crystal; symmetry; system; theory; N(E) within ~0.4 eV of EF [states/eV per atom]
tetragonal Ti6CuZn; P4/mmm; point defect Ti_Cu[0], 32-atom supercell; DFT-HSE06; 0.873
Pt2Si; P31m; -; SCAN+rVV10; 0.176